Relaxed structures from a DFT study of F on O's site next to P on Si's site in ZrSiO4 (I41/amd)

They can include metastable forms, forms that only their symmetry keeps from distorting, and reference structures, such as a clean host or a free molecule. Many lattices were held, and may come from another functional. Learned potentials proposed many of the starting structures, and made any amorphous part.

A supercell with the defect (1 F, 119 O, 1 P, 29 Si and 30 Zr atoms, charge +1, net moment 1 μB), relaxed in HSE06:
180
Lattice="-9.9342 3.3114 -8.982 3.3114 9.9342 8.982 9.9342 -3.3114 -8.982" pbc="T T T"
O -0.002 0.434 -16.795
Si 0.001 1.65 -15.719
O -1.221 1.658 -14.643
O 1.216 1.657 -14.639
Zr -3.31 1.742 -14.253
O 3.316 -0.434 -13.802
O -0.003 3.749 -13.145
Zr 0.018 1.662 -12.725
O -4.529 1.674 -12.309
O -2.093 1.673 -12.31
O 2.1 1.651 -12.304
O 2.09 4.965 -11.648
Zr 6.63 -1.653 -11.224
Si -3.31 1.642 -11.218
Si 3.319 1.655 -11.226
Zr -0.006 4.959 -11.236
O -0.006 0.429 -10.811
O -6.626 2.873 -10.81
O 0.002 2.861 -10.815
O 3.319 0.438 -10.148
O -3.312 2.865 -10.147
O 3.316 2.873 -10.15
O 3.311 7.06 -10.145
Si -0.001 1.648 -9.731
Si 6.629 1.664 -9.734
Zr -3.317 4.966 -9.736
Zr 3.295 4.966 -9.726
O 5.414 -1.664 -9.305
O 7.845 -1.661 -9.307
O -1.224 4.941 -9.326
O 1.211 4.943 -9.323
O -5.409 4.967 -9.315
O 5.403 4.976 -9.319
O -1.217 1.648 -8.651
O 1.218 1.644 -8.656
O 5.412 1.664 -8.654
O 1.212 8.273 -8.652
Si -0.008 4.938 -8.251
Si 6.631 -1.669 -8.228
Zr -3.313 1.673 -8.214
Zr 3.312 1.656 -8.236
Si -6.624 4.969 -8.235
Zr 3.315 8.277 -8.234
O 3.318 -0.441 -7.815
O 3.312 3.75 -7.817
O -3.316 3.754 -7.816
O -3.308 6.186 -7.82
O 3.302 6.182 -7.817
O 6.628 -0.436 -7.159
O -0.004 3.729 -7.161
O -6.625 3.753 -7.155
O 6.622 3.761 -7.16
O -6.62 6.185 -7.156
O -0.005 6.162 -7.188
O 6.625 6.191 -7.157
Zr 6.621 1.684 -6.751
Zr -0.001 8.232 -6.774
Zr 0.002 1.632 -6.743
Si -3.312 4.972 -6.739
Si 3.308 4.966 -6.739
O -4.528 1.658 -6.312
O -2.095 1.653 -6.315
O 2.095 1.653 -6.322
O 4.53 1.658 -6.321
O 8.715 1.651 -6.32
O -4.514 8.279 -6.317
O -2.073 8.266 -6.31
O 2.073 8.265 -6.311
O 4.515 8.277 -6.317
O -4.525 4.974 -5.657
O -2.091 4.965 -5.664
O 2.088 4.963 -5.664
O 4.523 4.974 -5.658
O 8.71 4.964 -5.635
Zr 0 4.91 -5.258
Si -3.31 1.655 -5.233
Si 3.311 1.659 -5.243
Si 9.933 1.655 -5.241
Zr -6.617 4.969 -5.241
Zr 6.614 4.98 -5.232
Si -3.296 8.279 -5.239
Si 3.296 8.276 -5.239
F 0.002 6.975 -4.934
O 0.002 0.425 -4.82
O 6.619 0.461 -4.831
O 0.001 2.854 -4.822
O 6.617 2.887 -4.826
O -6.622 7.06 -4.821
O 6.622 7.068 -4.819
O 0.001 9.433 -4.844
O 3.312 0.442 -4.163
O -3.305 2.874 -4.157
O 3.307 2.876 -4.164
O 9.932 2.87 -4.161
O -3.302 9.5 -4.16
O 3.303 9.497 -4.162
O -3.31 7.072 -4.149
O 3.309 7.07 -4.148
Si 0.001 1.64 -3.74
Si 6.618 1.677 -3.744
Zr -3.307 4.969 -3.745
Zr 3.305 4.967 -3.744
Zr 9.931 4.965 -3.726
Si -6.633 8.277 -3.746
Si 6.637 8.285 -3.743
O -5.399 4.971 -3.323
O -1.213 4.987 -3.337
O 1.212 4.987 -3.336
O 5.399 4.977 -3.321
O 7.834 4.972 -3.317
P 0 9.092 -3.347
O -1.214 1.652 -2.661
O 1.217 1.651 -2.663
O 5.402 1.661 -2.668
O 7.835 1.66 -2.671
O -5.414 8.284 -2.665
O 5.417 8.287 -2.663
O 7.847 8.281 -2.659
O -1.194 8.351 -2.713
O 1.194 8.353 -2.712
Si -0.001 4.998 -2.253
Zr -3.365 8.284 -2.252
Zr 3.367 8.279 -2.252
Zr 3.309 1.661 -2.245
Si 6.617 4.971 -2.242
O 9.93 3.743 -1.825
O -3.304 3.757 -1.827
O 3.305 3.758 -1.831
O -3.3 6.197 -1.827
O 3.302 6.194 -1.824
O 9.936 6.182 -1.824
O -3.304 10.373 -1.826
O -0.002 3.774 -1.174
O 6.617 3.752 -1.166
O 0.001 6.216 -1.166
O 6.619 6.187 -1.161
O 0 10.372 -1.112
Zr 0.003 1.658 -0.754
Si 9.933 4.963 -0.753
Si 3.307 4.971 -0.749
Zr 6.641 8.279 -0.739
Si -3.31 11.593 -0.746
Zr 0 8.244 -0.619
O 2.092 1.661 -0.33
O -2.096 8.276 -0.338
O 2.097 8.265 -0.337
O 4.534 8.276 -0.334
O -2.09 4.98 0.329
O 2.09 4.972 0.33
O 4.524 4.969 0.33
O 8.719 4.965 0.33
O -4.528 11.589 0.332
O -2.095 11.594 0.336
Zr 6.617 4.966 0.748
Si -3.316 8.289 0.745
Si 3.317 8.268 0.746
Zr 0.003 4.942 0.753
O 0 2.867 1.164
O -0.002 7.057 1.2
O 6.63 7.06 1.173
O 0 9.48 1.199
O 3.314 7.055 1.826
O 3.307 9.484 1.823
O 9.938 7.059 1.85
Zr 3.316 4.963 2.247
Si 6.627 8.279 2.248
Zr -3.316 11.596 2.248
Si -0.002 8.274 2.289
O 1.216 4.96 2.663
O 1.221 8.27 3.346
O 5.411 8.28 3.327
O 7.848 8.283 3.324
Zr 3.314 8.27 3.748
O 3.312 6.181 4.159
O 0.001 10.373 4.827
Zr 6.61 8.292 5.241
O 2.095 8.274 5.665
O 4.528 8.272 5.662
Si 3.31 8.277 6.742
O 3.313 9.495 7.819
